{"formula": "L12 Pt₃Ag", "case": "Pb_Ag, Pb doping level: 25%", "xc": "TASK", "density of states within about 0.4 eV of the Fermi level [states/eV per atom]": 0.804}